DFT results

HfO$_{4}$Zr (P-4m2, #115), point defect $\mathrm{F_{O}}$ (next to 2 Hf), 25% F doping / SCAN (remark: doubtful) / net spin moment of the cell: 0.143 μB / largest spin moment on one atom: 0.092 μB
Cd8Zn4SeS7Te4 (P1) / PBE+D3 / electron effective mass: 0.11 electron masses
AlInN2 (R3m), (11-20) surface, 9.9 Å film / DFT-PBEsol / mean distance to the nearest neighbour: 1.919 Å / distance between the film's outermost nuclei: 8.723 Å / shortest distance between two atoms: 1.809 Å
(100) Co$_{2}$Si$_{2}$Zr surface (I4/mmm, #139), 3.7-Å-thick slab / DFT-PBEsol / mean distance to the nearest neighbour: 2.302 Å / distance between the film's outermost nuclei: 2.441 Å / shortest distance between two atoms: 2.205 Å
LiMg2Ag3 (P-3m1) / MACE-MPA-0 (machine-learned potential) / volume: 18 Å³ per atom
B$_{2}$FeNi (Amm2, #38) / DFT-PBEsol / volume: 8 Å³ per atom
KCdSb (P4/nmm), (100) surface, 14.4 Å film / DFT-r2SCAN / electron affinity: 2.7 eV
Bi2Te2Se (R-3m), sheet, 1 layer / PBE+D3(BJ) / mean distance to the nearest neighbour: 3.051 Å / height between the outermost atoms: 7.275 Å / lattice constant a: 4.271 Å
(010) AgCl$_{3}$Li$_{2}$ surface (Immm, #71), 10.5-Å-thick slab / PW91 (remark: doubtful: it includes the strain energy of another functional's geometry) / surface energy: 0.1 J/m²
GeIrPtSi (Pmn2$_{1}$, #31) / MACE-MPA-0 (machine-learned potential) / formation energy: -0.6 eV per atom
As$_{2}$CaPd$_{2}$ (I4/mmm, #139) / DFT-PBEsol / volume: 19 Å³ per atom
Pb$_{5}$S$_{3}$Se$_{2}$ (R-3m, #166) / DFT-r2SCAN / formation energy: -0.7 eV per atom